Simulation summary

Formula, Space group, Case, Functional, Result, experiment
ordered Ta0.5Nb0.5W, Imm2, -, r²SCAN, unit cell dimension a 3.219 Å; unit cell dimension b 4.541 Å; lattice constant c 9.209 Å; calculated density 15.83 g/cm^3; mean distance to the closest neighbouring atom 2.760 Å, -
As2S3 (arsenic(III) sulfide), Pnma, -, r²SCAN+D3(BJ), unit cell dimension a 11.19 Å; unit cell dimension b 3.533 Å; lattice constant c 11.07 Å; calculated density 3.733 g/cm^3; mean distance to the closest neighbouring atom 2.279 Å; mean separation ⟨d⟩ between arsenic and its 3 closest neighbors 2.378 Å, "As2S3 (orpiment, P21/c): density = 3.5 g/cm³"
KZrTe2, R3m, -, r²SCAN, unit cell dimension a 4.156 Å; lattice constant c 25.41 Å; calculated density 5.055 g/cm^3; mean distance to the closest neighbouring atom 3.077 Å; mean separation ⟨d⟩ between zirconium and its 6 closest neighbors 2.957 Å, -
Sr2WO5, C2/c, -, HSE, unit cell dimension a 11.38 Å; unit cell dimension b 5.699 Å; lattice constant c 7.707 Å; calculated density 6.200 g/cm^3; mean distance to the closest neighbouring atom 2.044 Å; lattice angle β of the conventional cell 109.7 °, -
Ta3AlC2, P63/mmc, +0.5% uniaxial strain along [0001], r²SCAN, unit cell dimension a 3.083 Å; lattice constant c 19.30 Å; calculated density 12.41 g/cm^3; mean distance to the closest neighbouring atom 2.304 Å; shortest Ta–neighbor distance in the first coordination shell 2.188 Å; maximum distance from Ta to its first-shell neighbors 2.212 Å, "unstrained Ta3AlC2 (P63/mmc): a = 3.09, c = 19.16 Å, density = 12.2 g/cm³ (theoretical density from lattice parameters)"
In2Al3PAs4, I-4m2, -, r²SCAN, unit cell dimension a 4.101 Å; lattice constant c 29.04 Å; calculated density 4.360 g/cm^3; mean distance to the closest neighbouring atom 2.481 Å; shortest In–neighbor distance in the first coordination shell 2.611 Å; maximum distance from In to its first-shell neighbors 2.613 Å, -
HfTiVN3, P3m1, -1.6% biaxial strain in the (0001) plane, r²SCAN, unit cell dimension a 3.017 Å; lattice constant c 7.435 Å; calculated density 9.046 g/cm^3; mean distance to the closest neighbouring atom 2.119 Å; shortest Hf–neighbor distance in the first coordination shell 2.186 Å; maximum distance from Hf to its first-shell neighbors 2.207 Å, -
Mn2B2Si, Cmmm, -, r²SCAN, unit cell dimension a 2.894 Å; unit cell dimension b 10.64 Å; lattice constant c 2.711 Å; calculated density 6.348 g/cm^3; mean distance to the closest neighbouring atom 1.980 Å; shortest Si–neighbor distance in the first coordination shell 2.193 Å, -
Mg2SnPbPAs3, P1, -, HSE, unit cell dimension a 6.053 Å; unit cell dimension b 6.097 Å; lattice constant c 7.363 Å; calculated density 4.730 g/cm^3; mean distance to the closest neighbouring atom 2.576 Å, -
GaBAs2, P3m1, +2.4% biaxial strain in the (0001) plane, r²SCAN, unit cell dimension a 3.765 Å; lattice constant c 6.146 Å; calculated density 5.071 g/cm^3; mean distance to the closest neighbouring atom 2.206 Å; shortest B–neighbor distance in the first coordination shell 2.091 Å; maximum distance from B to its first-shell neighbors 2.271 Å, -
GaAl3N2P2, P3m1, +4.5% biaxial strain in the (0001) plane, r²SCAN, unit cell dimension a 3.661 Å; lattice constant c 11.19 Å; calculated density 3.077 g/cm^3; mean distance to the closest neighbouring atom 2.080 Å; shortest Ga–neighbor distance in the first coordination shell 1.908 Å; maximum distance from Ga to its first-shell neighbors 2.160 Å, -
InGa4PAs4, R3m, external pressure of 2 GPa, r²SCAN, unit cell dimension a 3.999 Å; lattice constant c 49.23 Å; calculated density 5.293 g/cm^3; mean distance to the closest neighbouring atom 2.422 Å, -